Formula, Symmetry, System, Method, Remark, Result
LaYSc2Au4In4, C2/m, -, HSE06 hybrid DFT, -, calculated band gap 0.00 eV
ZnCd5Te6, R3, -, r2SCAN meta-GGA, -, formation energy -0.56 eV per atom
Hf5TiS6, P-62m, (0001) plane strained biaxially by +1%, HSE06 hybrid DFT, without LO-TO splitting, highest zone-center phonon frequency 361 cm⁻¹
Pt6MgAl, Fm-3m, -, mBEEF, -, volume 14.3 Å³ per atom
MoAuAl, I4mm, at the lattice parameters of NbAuAl, GGA-PBEsol, -, calculated band gap 0.00 eV
InGa2AlSb4, P-42m, -, optB88-vdW, -, bulk modulus 41 GPa
fluorine, Cmce, -, HSE06+D3, -, calculated band gap 6.55 eV
NaLaAuP, F-43m, -, GGA-PBEsol, doubtful, static dielectric constant 68.1